Calculated properties

potassium trisulfide (K2S3) (Cmc2_1, #36) by r2SCAN => hole effective mass mh* harmonically averaged over directions 2.807 m_e
SiGe3O8 (Immm), -3% biaxial strain in the (001) plane, other dimensions held by GLLB-SC => hole effective mass mh* harmonically averaged over directions 1.881 m_e
SrGa2TiO6 (R32, #155), on the lattice of SrAl2TiO6 by PBEsol (remark: doubtful) => hole effective mass mh* harmonically averaged over directions 1.755 m_e
Mn3SSe2 (C2/m, #12) by LAK => hole effective mass mh* harmonically averaged over directions 0.346 m_e, maximum spin magnetic moment on a single atom 4.305 μ_B
w-boron nitride (P6_3mc, #186), +1.6% biaxial strain in the (11-20) plane by PBE => hole effective mass mh* harmonically averaged over directions 0.689 m_e, energy relative to the unstrained structure 9.251 meV atom⁻¹, mean in-plane stress σ∥ (positive = tensile) 15.08 GPa
Y3AlO6 (R3, #146) by PBE (remark: doubtful) => hole effective mass mh* harmonically averaged over directions 2.245 m_e
Hf3TiO8 (Pm-3m, #221) by r2SCAN => hole effective mass mh* harmonically averaged over directions 0.669 m_e
LaYAlScO6 (R3, #146) by rSCAN (remark: doubtful) => hole effective mass mh* harmonically averaged over directions 1.980 m_e
cubic diamond (carbon), -0.5% biaxial strain in the (001) plane by r2SCAN => hole effective mass mh* harmonically averaged over directions 0.322 m_e, energy relative to the unstrained structure 1.070 meV atom⁻¹, mean in-plane stress σ∥ (positive = tensile) -6.144 GPa [experimental value: unstrained C (diamond, Fd-3m): hole mass 0.75 m_e (300 K, density-of-states)]
Pb2HfSnO6 (Pmm2, #25) by r2SCAN => hole effective mass mh* harmonically averaged over directions 0.677 m_e
NaMnAs (P4/nmm) by PBE (remark: doubtful: the gap is so narrow that the bands may be inverted) => hole effective mass mh* harmonically averaged over directions 0.380 m_e
In3Al2P5 (R3m, #160) by PBE => hole effective mass mh* harmonically averaged over directions 0.228 m_e, GH 36.30 GPa, Young's modulus E in the Hill approximation 92.37 GPa, C11 122.3 GPa, C12 43.26 GPa